gaseous Ru(Me-amd)2⁺, doublet, cation of: bis(N,N'-dimethylacetamidinato)ruthenium
functional: ωB97X-D3(BJ)
remark: a ground state's spin is unsure
Hirshfeld partial charge on ruthenium: 0.60 e
Hirshfeld charge on each N,N'-dimethylacetamidinato ligand: 0.20 e
integrated spin density on the Ru atom (Hirshfeld partitioning): 0.72
Hirshfeld spin population on each N,N'-dimethylacetamidinato ligand: 0.14

gaseous Ru(EtCp)Et⁺, doublet, cation of: ethyl(ethylcyclopentadienyl)ruthenium
functional: ωB97X-D3(BJ)
Hirshfeld partial charge on ruthenium: 0.52 e
Hirshfeld partial charge on the C5H4Et ligand: 0.36 e
Hirshfeld partial charge on the ethyl (Et) ligand: 0.13 e
integrated spin density on the Ru atom (Hirshfeld partitioning): 0.79
Hirshfeld spin population on the ethylcyclopentadienyl ligand: 0.10
Hirshfeld-integrated spin density on the ethyl moiety: 0.10

gaseous RuH2(PF3)4⁺, doublet, cation of: dihydridotetrakis(trifluorophosphine)ruthenium
functional: ωB97X-D3(BJ)
Hirshfeld partial charge on ruthenium: 0.09 e
Hirshfeld charge per H atom: -0.02 e
least positive Hirshfeld charge on one trifluorophosphine ligand: 0.23 e
most positive Hirshfeld charge on one trifluorophosphine ligand: 0.25 e
integrated spin density on the Ru atom (Hirshfeld partitioning): 0.58
Hirshfeld spin population per H atom: 0.00

gaseous RuCpMe(CO)⁻, doublet, anion of: carbonyl(cyclopentadienyl)(methyl)ruthenium
functional: ωB97X-D3(BJ)
Hirshfeld partial charge on ruthenium: 0.20 e
Hirshfeld charge on the Cp ligand: -0.49 e
Hirshfeld (stockholder) charge of the coordinated methyl group: -0.36 e
CO ligand charge (Hirshfeld): -0.36 e
integrated spin density on the Ru atom (Hirshfeld partitioning): 0.79
total Hirshfeld spin population of the C5H5 fragment: 0.11

gaseous Ru(OAc)2⁻, doublet, anion of: bis(acetato)ruthenium
functional: ωB97X-D3(BJ)
Hirshfeld partial charge on ruthenium: 0.03 e
Hirshfeld charge on each acetato ligand: -0.51 e
integrated spin density on the Ru atom (Hirshfeld partitioning): 0.97
Hirshfeld spin population on each acetato ligand: 0.01

gaseous RuO(OH)2⁻, doublet, anion of: dihydroxooxoruthenium
functional: ωB97X-D3(BJ)
Hirshfeld partial charge on ruthenium: 0.21 e
partial charge (Hirshfeld) of the lone O on central Ru: -0.48 e
partial charge per OH ligand by Hirshfeld partitioning: -0.36 e
integrated spin density on the Ru atom (Hirshfeld partitioning): 0.73
Hirshfeld spin density on the terminal O of the central Ru atom: 0.24
Hirshfeld spin per OH ligand: 0.01

gaseous RuO2F2⁺, doublet, cation of: difluorodioxoruthenium
functional: ωB97X-D3(BJ)
Hirshfeld partial charge on ruthenium: 1.26 e
Hirshfeld charge per O atom: -0.04 e
Hirshfeld charge per F atom: -0.09 e
integrated spin density on the Ru atom (Hirshfeld partitioning): 0.59
Hirshfeld spin population per O atom: 0.10
Hirshfeld spin population per F atom: 0.11

gaseous RuOBr⁺, singlet, cation of: bromooxoruthenium
functional: ωB97X-D3(BJ)
remark: a ground state's spin is unsure
Hirshfeld partial charge on ruthenium: 0.93 e
Hirshfeld partial charge on oxygen: -0.04 e
Hirshfeld partial charge on bromine: 0.10 e

gaseous Ru(allyl)Cl(CO)⁻, doublet, anion of: (allyl)(carbonyl)chlororuthenium
functional: ωB97X-D3(BJ)
Hirshfeld partial charge on ruthenium: 0.24 e
allyl ligand charge (Hirshfeld): -0.43 e
Hirshfeld partial charge on chlorine: -0.51 e
CO ligand charge (Hirshfeld): -0.30 e
integrated spin density on the Ru atom (Hirshfeld partitioning): 0.99
Hirshfeld spin population on the allyl ligand: 0.02

gaseous Ru(Me-amd), name: (N,N'-dimethylacetamidinato)ruthenium
functional: ωB97X-D3(BJ)
remark: a ground state's spin is unsure
Hirshfeld partial charge on ruthenium: 0.24 e
Hirshfeld charge on the N,N'-dimethylacetamidinato ligand: -0.24 e
integrated spin density on the Ru atom (Hirshfeld partitioning): 2.77
Hirshfeld spin population on the N,N'-dimethylacetamidinato ligand: 0.23

gaseous RuF(CO)3, name: tricarbonylfluororuthenium
functional: ωB97X-D3(BJ)
Hirshfeld partial charge on ruthenium: 0.37 e
Hirshfeld partial charge on fluorine: -0.40 e
lowest sum of C and O Hirshfeld charges within one carbonyl ligand: -0.10 e
highest sum of the C and O Hirshfeld charges within one carbonyl ligand: 0.07 e
integrated spin density on the Ru atom (Hirshfeld partitioning): 0.98
integrated spin density on the F atom (Hirshfeld partitioning): 0.01

gaseous RuS2⁺, doublet, rearranged, cation of: ruthenium disulfide
functional: ωB97X-D3(BJ)
Hirshfeld partial charge on ruthenium: 0.66 e
Hirshfeld charge per S atom: 0.17 e
integrated spin density on the Ru atom (Hirshfeld partitioning): 1.91
Hirshfeld spin population per S atom: -0.45

gaseous RuCp(allyl)(CO)⁺, doublet, cation of: (allyl)(carbonyl)(cyclopentadienyl)ruthenium
functional: ωB97X-D3(BJ)
Hirshfeld partial charge on ruthenium: 0.46 e
Hirshfeld charge on the Cp ligand: 0.29 e
allyl ligand charge (Hirshfeld): 0.17 e
CO ligand charge (Hirshfeld): 0.08 e
integrated spin density on the Ru atom (Hirshfeld partitioning): 0.70
total Hirshfeld spin population of the C5H5 fragment: 0.13

gaseous Ru(CO)2(PH3)⁻, doublet, anion of: dicarbonyl(phosphine)ruthenium
functional: ωB97X-D3(BJ)
Hirshfeld partial charge on ruthenium: -0.10 e
Hirshfeld partial charge on each coordinated CO: -0.41 e
Hirshfeld fragment charge q(phosphine): -0.09 e
integrated spin density on the Ru atom (Hirshfeld partitioning): 0.67
spin population per CO ligand (Hirshfeld): 0.12
Hirshfeld spin on the phosphine ligand: 0.10

gaseous RuBr2(CO)3⁺, doublet, cation of: dibromotricarbonylruthenium
functional: ωB97X-D3(BJ)
Hirshfeld partial charge on ruthenium: 0.42 e
Hirshfeld charge per Br atom: 0.07 e
Hirshfeld partial charge on each coordinated CO: 0.15 e
integrated spin density on the Ru atom (Hirshfeld partitioning): 0.01
Hirshfeld spin population per Br atom: 0.49
spin population per CO ligand (Hirshfeld): 0.00

gaseous RuCl(OH)⁺, quartet, cation of: chloro(hydroxo)ruthenium
functional: ωB97X-D3(BJ)
Hirshfeld partial charge on ruthenium: 0.94 e
Hirshfeld partial charge on chlorine: 0.03 e
sum of Hirshfeld atomic charges over the OH ligand: 0.04 e
integrated spin density on the Ru atom (Hirshfeld partitioning): 2.48
integrated spin density on the Cl atom (Hirshfeld partitioning): 0.28
Hirshfeld ρ$_s$(OH ligand): 0.25